Calculated properties

AM05 gives cubic Pt1 Rh3 (Pm-3m) (remark: doubtful: it includes the strain energy of another functional's geometry) an energy of mixing from Pt and Rh in the Fm-3m structure of -13.15 meV/atom.